amorphous gallium zinc oxide with an atomic Ga:Zn ratio of 1:1, O atom (neighbours Ga at 1.85 Å (which has 4 O), Zn at 1.92 Å (4 O), Zn at 2.02 Å (4 O)), quenched structure 5, no defects, broadening of 1 eV, energy axis shifted so the ZnO peak matches experiment by r2SCAN with a full core hole (remark: not checked against measurements; a learned potential made the glass) -> maximum cross-section σ_max of the 1st of 4 O K-edge absorption peaks 0.86 Mb, peak absorption cross section at the oxygen K edge (2nd peak out of 4) 1.13 Mb, σ_abs at the 3rd of 4 O K-edge peaks 0.37 Mb, maximum cross-section of the 4th of 4 peaks in the O K-edge absorption spectrum 0.37 Mb
amorphous InGaZnO₄ generated with a cooling rate of 3 K/ps, O atom (neighbours Ga at 1.93 Å (which has 5 O), Ga at 1.99 Å (5 O), In at 2.26 Å (6 O), In at 2.27 Å (6 O); 1.67 Å from the defect) at an O vacancy (charge +2; the missing O was bonded to 3 Ga; nearest metals Ga at 1.6 Å, Ga at 2.1 Å, Ga at 2.7 Å, Ga at 2.7 Å and In at 3.2 Å), broadening = 1 eV, energy calibrated to expt. ZnO peak by r2SCAN with half a core hole (remark: not checked against measurements; a learned potential made the glass; includes a lasting rearrangement of the glass) -> maximum cross-section σ_max of the 1st of 2 O K-edge absorption peaks 1.26 Mb, peak absorption cross section at the oxygen K edge (2nd peak out of 2) 1.06 Mb
amorphous In-Ga-Zn oxide (In:Ga:Zn = 1:3:2), O atom (neighbours Ga at 1.87 Å (which has 4 O), Ga at 1.88 Å (4 O), In at 2.16 Å (5 O); 2.72 Å from the defect) at an O vacancy (charge +2; the missing O was bonded to 2 In and 1 Ga; nearest metals In at 2.2 Å, Ga at 2.8 Å, In at 3.0 Å, Zn at 3.2 Å and Ga at 3.3 Å), 1 eV broadening, energy scale calibrated to ZnO's measured peak by r2SCAN with a full core hole (remark: not checked against measurements; a learned potential made the glass) -> maximum cross-section σ_max of the 1st of 3 O K-edge absorption peaks 1.26 Mb, peak absorption cross section at the oxygen K edge (2nd peak out of 3) 0.82 Mb, σ_abs at the 3rd of 3 O K-edge peaks 0.50 Mb
In-Ga-Zn oxide (amorphous, 2:1:3 metal atomic ratio), O atom (neighbours Zn at 1.91 Å (which has 4 O), Zn at 1.93 Å (4 O), Zn at 1.96 Å (4 O); 3.11 Å from the defect) at an O vacancy (charge +2; the missing O was bonded to 2 In and 2 Zn; nearest metals Zn at 1.8 Å, In at 2.6 Å, Zn at 2.6 Å, In at 2.7 Å and In at 3.4 Å), broadening = 1 eV, energy calibrated to expt. ZnO peak by r2SCAN with half a core hole (remark: not checked against measurements; a learned potential made the glass; includes a lasting rearrangement of the glass) -> maximum cross-section σ_max of the 1st of 3 O K-edge absorption peaks 0.76 Mb, peak absorption cross section at the oxygen K edge (2nd peak out of 3) 1.00 Mb, σ_abs at the 3rd of 3 O K-edge peaks 0.51 Mb
amorphous gallium zinc oxide with an atomic Ga:Zn ratio of 5:1, O atom (of a hydroxyl; neighbours Ga at 1.96 Å (which has 5 O), Ga at 1.97 Å (5 O); H at 1.005 Å; 1.01 Å from the defect) at interstitial H (charge +1; as a hydroxyl; nearest metals Ga at 2.3 Å, Ga at 2.4 Å, Ga at 2.5 Å, Ga at 2.6 Å and Ga at 3.4 Å), broadening = 1 eV, energy calibrated to expt. ZnO peak by LAK with a full core hole on r2SCAN geometries (remark: not checked against measurements; a learned potential made the glass; includes a lasting rearrangement of the glass) -> maximum cross-section σ_max of the 1st of 4 O K-edge absorption peaks 1.10 Mb, peak absorption cross section at the oxygen K edge (2nd peak out of 4) 1.07 Mb, σ_abs at the 3rd of 4 O K-edge peaks 1.04 Mb, maximum cross-section of the 4th of 4 peaks in the O K-edge absorption spectrum 0.60 Mb
amorphous indium zinc oxide with an atomic In:Zn ratio of 2:1, O atom (neighbours Zn at 2.05 Å (which has 4 O), In at 2.14 Å (5 O), In at 2.23 Å (6 O), In at 2.25 Å (5 O)), quenched structure 2, no defects, broadening of 1 eV, energy axis shifted so the ZnO peak matches experiment by r2SCAN with a full core hole (remark: not checked against measurements; a learned potential made the glass) -> maximum cross-section σ_max of the 1st of 2 O K-edge absorption peaks 1.07 Mb, peak absorption cross section at the oxygen K edge (2nd peak out of 2) 0.41 Mb
amorphous In-Ga oxide (In:Ga = 1:5), O atom (neighbours Ga at 1.84 Å (which has 4 O), Ga at 1.85 Å (4 O), Ga at 1.97 Å (5 O)), defect-free, quenched sample 1, 1 eV broadening, energy scale calibrated to ZnO's measured peak by r2SCAN with a full core hole (remark: not checked against measurements; a learned potential made the glass) -> maximum cross-section σ_max of the 1st of 2 O K-edge absorption peaks 1.31 Mb, peak absorption cross section at the oxygen K edge (2nd peak out of 2) 0.70 Mb
amorphous indium zinc oxide with an atomic In:Zn ratio of 5:1, O atom (neighbours In at 2.11 Å (which has 6 O), In at 2.11 Å (5 O), In at 2.22 Å (5 O), In at 2.46 Å (6 O)), quenched structure 4, no defects, broadening of 1 eV, energy axis shifted so the ZnO peak matches experiment by r2SCAN with half a core hole (remark: not checked against measurements; a learned potential made the glass) -> maximum cross-section σ_max of the 1st of 3 O K-edge absorption peaks 1.13 Mb, peak absorption cross section at the oxygen K edge (2nd peak out of 3) 0.97 Mb, σ_abs at the 3rd of 3 O K-edge peaks 0.38 Mb
amorphous In-Ga oxide (In:Ga = 2:1), O atom (of a hydroxyl; neighbours Ga at 1.90 Å (which has 5 O), In at 2.08 Å (5 O); H at 0.987 Å; 0.99 Å from the defect) at interstitial H (charge +1; as a hydroxyl; nearest metals Ga at 2.5 Å, In at 2.7 Å, In at 2.8 Å, Ga at 3.1 Å and In at 3.1 Å), 1 eV broadening, energy scale calibrated to ZnO's measured peak by LAK with a full core hole on r2SCAN geometries (remark: not checked against measurements; a learned potential made the glass; includes a lasting rearrangement of the glass) -> maximum cross-section σ_max of the 1st of 2 O K-edge absorption peaks 1.14 Mb, peak absorption cross section at the oxygen K edge (2nd peak out of 2) 1.25 Mb
In-Ga-Zn oxide (amorphous, 2:3:1 metal atomic ratio), O atom (neighbours Ga at 1.84 Å (which has 4 O), Ga at 2.05 Å (5 O), Zn at 2.14 Å (5 O), Zn at 2.34 Å (4 O)), quenched structure 3, no defects, broadening of 1 eV, energy axis shifted so the ZnO peak matches experiment by LAK with a full core hole on r2SCAN geometries (remark: not checked against measurements; a learned potential made the glass) -> maximum cross-section σ_max of the 1st of 2 O K-edge absorption peaks 1.43 Mb, peak absorption cross section at the oxygen K edge (2nd peak out of 2) 0.47 Mb
In-Ga-Zn oxide (amorphous, 2:1:2 metal atomic ratio), O atom (neighbours Zn at 1.99 Å (which has 4 O), In at 2.18 Å (4 O), In at 2.24 Å (5 O), In at 2.31 Å (6 O)), quenched structure 6, no defects, broadening of 1 eV, energy axis shifted so the ZnO peak matches experiment by r2SCAN with half a core hole (remark: not checked against measurements; a learned potential made the glass) -> maximum cross-section σ_max of the 1st of 2 O K-edge absorption peaks 0.93 Mb, peak absorption cross section at the oxygen K edge (2nd peak out of 2) 1.12 Mb
amorphous In-Zn oxide (In:Zn = 1:5), O atom (of a hydroxyl; neighbours Zn at 2.01 Å (which has 4 O), Zn at 2.10 Å (4 O), In at 2.15 Å (5 O); H at 0.997 Å; 1.0 Å from the defect) at interstitial H (charge +1; as a hydroxyl; nearest metals Zn at 2.4 Å, Zn at 2.4 Å, Zn at 2.5 Å, Zn at 2.6 Å and Zn at 2.7 Å), 1 eV broadening, energy scale calibrated to ZnO's measured peak by r2SCAN with half a core hole (remark: not checked against measurements; a learned potential made the glass; includes a lasting rearrangement of the glass) -> maximum cross-section σ_max of the 1st of 3 O K-edge absorption peaks 0.88 Mb, peak absorption cross section at the oxygen K edge (2nd peak out of 3) 0.98 Mb, σ_abs at the 3rd of 3 O K-edge peaks 1.60 Mb
amorphous In-Ga oxide (In:Ga = 1:2), O atom (neighbours In at 1.99 Å (which has 4 O), In at 2.02 Å (5 O), Ga at 2.05 Å (5 O); 2.85 Å from the defect) at an O vacancy (charge +2; the missing O was bonded to 1 In and 2 Ga; nearest metals Ga at 2.4 Å, In at 2.5 Å, Ga at 2.5 Å, In at 3.1 Å and Ga at 3.6 Å), 1 eV broadening, energy scale calibrated to ZnO's measured peak by LAK with a full core hole on r2SCAN geometries (remark: not checked against measurements; a learned potential made the glass; includes a lasting rearrangement of the glass) -> maximum cross-section σ_max of the 1st of 4 O K-edge absorption peaks 0.70 Mb, peak absorption cross section at the oxygen K edge (2nd peak out of 4) 0.57 Mb, σ_abs at the 3rd of 4 O K-edge peaks 0.59 Mb, maximum cross-section of the 4th of 4 peaks in the O K-edge absorption spectrum 0.63 Mb
amorphous Ga-Zn oxide (Ga:Zn = 1:5), O atom (neighbours Zn at 1.89 Å (which has 4 O), Zn at 1.91 Å (4 O), Zn at 1.92 Å (4 O)), defect-free, quenched sample 6, 1 eV broadening, energy scale calibrated to ZnO's measured peak by r2SCAN with a full core hole (remark: not checked against measurements; a learned potential made the glass) -> maximum cross-section σ_max of the 1st of 2 O K-edge absorption peaks 0.97 Mb, peak absorption cross section at the oxygen K edge (2nd peak out of 2) 0.53 Mb
amorphous indium zinc oxide with an atomic In:Zn ratio of 1:1, O atom (neighbours Zn at 1.89 Å (which has 4 O), Zn at 1.96 Å (5 O), In at 2.06 Å (5 O)), quenched structure 5, no defects, broadening of 1 eV, energy axis shifted so the ZnO peak matches experiment by r2SCAN with a full core hole (remark: not checked against measurements; a learned potential made the glass) -> maximum cross-section σ_max of the 1st of 4 O K-edge absorption peaks 0.80 Mb, peak absorption cross section at the oxygen K edge (2nd peak out of 4) 0.92 Mb, σ_abs at the 3rd of 4 O K-edge peaks 0.47 Mb, maximum cross-section of the 4th of 4 peaks in the O K-edge absorption spectrum 0.50 Mb
In-Ga-Zn oxide (amorphous, 1:4:1 metal atomic ratio), O atom (neighbours Ga at 1.85 Å (which has 4 O), Zn at 1.97 Å (4 O), Ga at 2.09 Å (5 O), In at 2.21 Å (5 O)), quenched structure 5, no defects, broadening of 1 eV, energy axis shifted so the ZnO peak matches experiment by r2SCAN with a full core hole (remark: not checked against measurements; a learned potential made the glass) -> maximum cross-section σ_max of the 1st of 3 O K-edge absorption peaks 1.24 Mb, peak absorption cross section at the oxygen K edge (2nd peak out of 3) 0.74 Mb, σ_abs at the 3rd of 3 O K-edge peaks 0.36 Mb
amorphous-phase In₂O₃, O atom (neighbours In at 2.09 Å (which has 6 O), In at 2.12 Å (6 O), In at 2.16 Å (6 O), In at 2.26 Å (6 O)), quenched structure 6, no defects, broadening of 1 eV, energy axis shifted so the ZnO peak matches experiment by r2SCAN with half a core hole (remark: not checked against measurements; a learned potential made the glass) -> maximum cross-section σ_max of the 1st of 2 O K-edge absorption peaks 1.03 Mb, peak absorption cross section at the oxygen K edge (2nd peak out of 2) 1.10 Mb
amorphous Ga-Zn oxide (Ga:Zn = 1:2), O atom (neighbours Ga at 1.83 Å (which has 5 O), Zn at 1.92 Å (4 O), Zn at 1.93 Å (3 O); 2.93 Å from the defect) at an O vacancy (charge 0; the missing O was bonded to 1 Ga and 3 Zn; nearest metals Zn at 1.4 Å, Zn at 1.8 Å, Zn at 1.8 Å, Ga at 3.2 Å and Zn at 3.2 Å), 1 eV broadening, energy scale calibrated to ZnO's measured peak by r2SCAN with half a core hole (remark: not checked against measurements; a learned potential made the glass; includes a lasting rearrangement of the glass) -> maximum cross-section σ_max of the 1st of 2 O K-edge absorption peaks 1.35 Mb, peak absorption cross section at the oxygen K edge (2nd peak out of 2) 0.45 Mb
amorphous In-Ga-Zn oxide (In:Ga:Zn = 3:2:1), O atom (of a hydroxyl; neighbours In at 2.15 Å (which has 6 O), In at 2.19 Å (5 O), Zn at 2.42 Å (5 O); H at 0.985 Å; 0.98 Å from the defect) at interstitial H (charge +1; as a hydroxyl; nearest metals In at 2.4 Å, In at 2.6 Å, Ga at 2.6 Å, Ga at 2.6 Å and Zn at 2.7 Å), 1 eV broadening, energy scale calibrated to ZnO's measured peak by r2SCAN with half a core hole (remark: not checked against measurements; a learned potential made the glass) -> maximum cross-section σ_max of the 1st of 2 O K-edge absorption peaks 0.78 Mb, peak absorption cross section at the oxygen K edge (2nd peak out of 2) 1.42 Mb
In-Ga-Zn oxide (amorphous, 10:1:1 metal atomic ratio), O atom (neighbours Ga at 1.91 Å (which has 4 O), In at 2.11 Å (5 O), In at 2.26 Å (6 O), In at 2.30 Å (6 O)), quenched structure 6, no defects, broadening of 1 eV, energy axis shifted so the ZnO peak matches experiment by LAK with a full core hole on r2SCAN geometries (remark: not checked against measurements; a learned potential made the glass) -> maximum cross-section σ_max of the 1st of 2 O K-edge absorption peaks 1.31 Mb, peak absorption cross section at the oxygen K edge (2nd peak out of 2) 0.74 Mb
In-Ga-Zn oxide (amorphous, 4:2:3 metal atomic ratio), O atom (neighbours Zn at 1.87 Å (which has 4 O), In at 2.04 Å (5 O), In at 2.12 Å (5 O)), quenched structure 6, no defects, broadening of 1 eV, energy axis shifted so the ZnO peak matches experiment by r2SCAN with half a core hole (remark: not checked against measurements; a learned potential made the glass) -> maximum cross-section σ_max of the 1st of 3 O K-edge absorption peaks 0.93 Mb, peak absorption cross section at the oxygen K edge (2nd peak out of 3) 0.93 Mb, σ_abs at the 3rd of 3 O K-edge peaks 0.57 Mb
In-Ga-Zn oxide (amorphous, 1:1:4 metal atomic ratio), O atom (neighbours Ga at 1.85 Å (which has 4 O), Zn at 1.89 Å (4 O), Zn at 1.92 Å (4 O)), quenched structure 5, no defects, broadening of 1 eV, energy axis shifted so the ZnO peak matches experiment by r2SCAN with a full core hole (remark: not checked against measurements; a learned potential made the glass) -> maximum cross-section σ_max of the 1st of 3 O K-edge absorption peaks 1.17 Mb, peak absorption cross section at the oxygen K edge (2nd peak out of 3) 0.46 Mb, σ_abs at the 3rd of 3 O K-edge peaks 0.46 Mb
amorphous indium gallium oxide with an atomic In:Ga ratio of 1:1, O atom (neighbours Ga at 1.88 Å (which has 4 O), Ga at 1.91 Å (5 O), In at 2.16 Å (5 O)), quenched structure 5, no defects, broadening of 1 eV, energy axis shifted so the ZnO peak matches experiment by LAK with a full core hole on r2SCAN geometries (remark: not checked against measurements; a learned potential made the glass) -> maximum cross-section σ_max of the 1st of 4 O K-edge absorption peaks 1.15 Mb, peak absorption cross section at the oxygen K edge (2nd peak out of 4) 0.60 Mb, σ_abs at the 3rd of 4 O K-edge peaks 0.58 Mb, maximum cross-section of the 4th of 4 peaks in the O K-edge absorption spectrum 0.55 Mb
amorphous Ga2O3, mean spectrum of 8 random O atoms, defect-free, quenched sample 5, 1 eV broadening, energy scale calibrated to ZnO's measured peak by r2SCAN with half a core hole (remark: not checked against measurements; a learned potential made the glass) -> cross-section at the top of the only O K-edge NEXAFS peak 0.98 Mb